Simulation summary

Formula & Space group & Method & Result \\
\hline
Sr6MnIn(BO3)6 & P-1 & DFT-HSE06 & calculated smallest valence-to-conduction band separation at the same k-point 3.02 eV \\
MgV$_{4}$S$_{8}$ & F$\bar{4}$3m, no. 216 & DFT-HSE06 & calculated band gap 1.6 eV \\
Na$_{2}$CuSnBr$_{6}$ & R3, no. 146 & r2SCAN+rVV10 & bandgap calculated with spin–orbit coupling (SOC) 0.00 eV \\
KCN7 & P21/c & DFT-r2SCAN & incompressibility 15 GPa \\
BaRh$_{2}$SnSb & P4/nmm, no. 129 & DFT-r2SCAN & N_5d(E$_{F}$) of Ba in states/(eV·Ba atom) 0.64; N_4d(E$_{F}$) of Rh in states/(eV·Rh atom) 0.80; N_5s(E$_{F}$) of Sn in states/(eV·Sn atom) 0.039; N_5p(E$_{F}$) of Sn in states/(eV·Sn atom) 0.70; N_5s(E$_{F}$) of Sb in states/(eV·Sb atom) 0.054; N_5p(E$_{F}$) of Sb in states/(eV·Sb atom) 0.50 \\
Nb$_{2}$VSb & P4$_{2}$/mmc, no. 131 & DFT-r2SCAN & Sb 5p PDOS per atom integrated over occupied states 3.5; Sb 5p-band center vs. E$_{F}$ (occupied states) -4.28 eV \\
Pd3Ga7 & Im-3m & DFT-r2SCAN & Pd-site V$_{zz}$ -5.56 ×10²¹ V/m²; quadrupole asymmetry parameter for palladium 0.00; Pd NQCC (absolute value) 88.7 MHz; position of the highest-frequency peak in the palladium NQR spectrum 26.6 MHz \\
Co$_{3}$Ga$_{3}$Ge & R$\bar{3}$m, no. 166 & DFT-r2SCAN & elastic stiffness C11 286 GPa; elastic stiffness C12 118 GPa; elastic stiffness C13 95.0 GPa; elastic stiffness C33 283 GPa; elastic stiffness C44 66.5 GPa; elastic stiffness C14 21.2 GPa \\